First-principles data

When NiPS₃ (C2/m) (temperature: 300) is calculated with r2SCAN+rVV10, the four-phonon contribution to the total scattering rate of heat-carrying phonons at 300 K (BTE, r2SCAN) is 4.7 % and the thermal-conductivity-weighted median phonon mean free path at 300 K from r2SCAN BTE calculations is 58.2 nm.
We ran r2SCAN+rVV10 on ordered CdSb₀.₅As₀.₅ (Pca2₁) and found that its formation energy from the elements is -0.11 eV/atom.
When ZnGaAl (P3m1) is calculated with linear response in r2SCAN, the EPC constant λ is 0.76.
When Al₂WO₆ (P4₂/mnm) is calculated with r²SCAN, the formation energy from the elements is -2.85 eV/atom.
We ran r2SCAN, from the Fermi surface on MnP-type NiGe and found that its mean plasma energy ħω_p is 5.17 eV.
We ran GGA-PBEsol on SrPb₄Se₅ (I4/m) (temperature: 300) and found that its lattice thermal conductivity κl parallel to c at T = 300 K from Boltzmann transport calculations with the PBEsol functional is 1.76 W/mK.
When FeRhO3 (R3c) is calculated with r2SCAN+U, the volume per atom is 10.4 Å^3/atom.
When ZrAt₂ (P6₃/mmc) is calculated with HSE, the calculated minimum direct band gap is 1.42 eV.